Si(001)-(2×1) with SB steps having rebonded edges and H passivation away from the reaction site, reaction Si(SiH3)4(g) → Si(SiH3)3* + SiH3* (dissociative adsorption) at two neighbouring rebonded atoms at a step's foot (bare Si and bare Si), periodic surface cell, 4.73 nm²
functional: r2SCAN+rVV10
remark: this method missed its lab check on barriers; a barrierless path may exist
activation barrier (from the adsorbed state): 0.44 eV
transition-state energy (relative to the separated reactants): -0.21 eV
reverse barrier: 2.64 eV
overall barrier (largest rise from any state to a later one): 0.44 eV

amorphous SiO2 with 4.1 OH per nm², reaction O-H* + SiH2I2 → O-SiH2I* + HI, 1.45 nm² cell
functional: ωB97M-V//r2SCAN+rVV10
remark: r2SCAN+rVV10 missed its lab check on barriers; one patch of a glass that a learned potential made; the slab has a lower form
activation barrier (from the adsorbed state): 0.98 eV
transition-state energy (relative to the separated reactants): 0.23 eV

Si0.5Ge0.5(100)-(2×1), with one H on each dimer atom, reaction Si-H* + Hf(NMe2)4 → Si-Hf(NMe2)3* + HNMe2 (ligand exchange on a hydrogen-ended surface), 1.22 nm² cell
functional: rev-vdW-DF2//r2SCAN+rVV10
remark: not checked against measurements; a lower path may exist; one random arrangement of the alloy
activation barrier (from the adsorbed state): 0.49 eV
transition-state energy (relative to the separated reactants): -0.13 eV
reverse barrier (from the adsorbed products): 0.24 eV
overall barrier (largest rise from any state to a later one, desorption included): 0.49 eV

amorphous HfO₂ with 6.7 F/nm², ligand transfer F* + Si(CH3)3(NMe2) → NMe2* + SiF(CH3)3, which hands NMe2 to a top Hf atom (originally bonded to 5 F and 1 O), 1.19 nm^2 surface supercell
functional: ωB97M-V//r2SCAN+rVV10
remark: r2SCAN+rVV10 missed its lab check on barriers; one patch of a glass that a learned potential made; the surface is metastable, as it has a lower form
activation barrier (from the adsorbed state): 1.28 eV
transition-state energy (relative to the separated reactants): 0.02 eV
reverse barrier (from the adsorbed products): 0.53 eV
overall barrier (largest rise from any state to a later one, desorption included): 1.28 eV